Q: What does rSCAN give for fluorite-type stannic oxide (remark: doubtful: it includes the strain energy of another functional's geometry)?
A: The energy relative to the rutile phase is 269.5 meV atom⁻¹.